r2SCAN meta-GGA run on La2Pt4SbAs3 (P-4m2) finished: bare conduction-electron plasma energy Ep = 3.80 eV, lowest bare plasma energy over all polarisations = 2.93 eV, lowest plasmon energy = 13.76 eV, solar absorptance αs (opaque) = 46 %, T_lum (film thickness 10 nm) = 29 %, hyperbolic bandwidth = 0.00 eV